DFT results

harmonic transition-state theory on optB88-vdW//rev-vdW-DF2 gives reaction of adsorbed hfac with adsorbed O to give CF3C(O)CC(CF3)O* and OH* on Rh(100) (hfac: hexafluoroacetylacetonate) (remark: the same calculation in rev-vdW-DF2 missed its lab check on barriers; the barrier may be too low, as DFT didn't follow the whole path) a log10 k_fwd (s⁻¹ per site, unit coverages) at 200 °C of 0.8, a log10 k_fwd (s⁻¹ per site, unit coverages) at 300 °C of 2.9, a log10 k_fwd (s⁻¹ per site, unit coverages) at 400 °C of 4.3 and a log10 of the backward rate constant in site⁻¹ s⁻¹ at 300 °C and unit coverages of 0.7. harmonic transition-state theory on r2SCAN+rVV10//rev-vdW-DF2 gives the elementary step COOH* + * → CO* + OH* on Ir(100) (remark: the same calculation in rev-vdW-DF2 missed its lab check on barriers) a log10(k1/s⁻¹), forward step, T = 200 °C of 7.6, a log10(k1/s⁻¹), forward step, T = 300 °C of 8.7, a log10(k1/s⁻¹), forward step, T = 400 °C of 9.4 and a log10 of the backward rate constant in site⁻¹ s⁻¹ at 300 °C and unit coverages of 0.8. harmonic transition-state theory on RPBE//rev-vdW-DF2 predicts that the reaction Mo(PhEt)* + O* → Mo* + cyclo[C(CH2CH3)(O)CHCHCHCHCH]* on Mo(110) (PhEt: ethylbenzene) (remark: an adsorbate's ring lies on the surface, and has nearly left its metal; the saddle is only one stage's, and another may be higher; the barrier may be far too high, as the path may not begin at the reactant's lowest pose; DFT didn't follow the whole path) has a log10 k_fwd (s⁻¹ per site, unit coverages) at 200 °C of -18.8, a log10 k_fwd (s⁻¹ per site, unit coverages) at 300 °C of -13.4 and a log10 k_fwd (s⁻¹ per site, unit coverages) at 400 °C of -9.5. harmonic transition-state theory on rev-vdW-DF2 predicts that Al(CH3)2(Cp)* → Al(CH3)(Cp)* + CH3* on the Al/Ni-terminated NiAl(110) surface (remark: this method missed its lab check on barriers; an adsorbate's ring lies on the surface, and has nearly left its metal) has a log10(k1/s⁻¹), forward step, T = 200 °C of 9.0, a log10(k1/s⁻¹), forward step, T = 300 °C of 9.8 and a log10(k1/s⁻¹), forward step, T = 400 °C of 10.3. harmonic transition-state theory on optB88-vdW//rev-vdW-DF2 gives transfer of the cyclo-CCHCHCHCH ligand from the Ru adatom of Ru(cyclo-CCHCHCHCH)* to the Ru(10-15) surface (remark: the same calculation in rev-vdW-DF2 missed its lab check on barriers; an adsorbate's ring lies on the surface, and has nearly left its metal) a log10(k1/s⁻¹), forward step, T = 200 °C of 3.5, a log10(k1/s⁻¹), forward step, T = 300 °C of 5.1 and a log10(k1/s⁻¹), forward step, T = 400 °C of 6.3.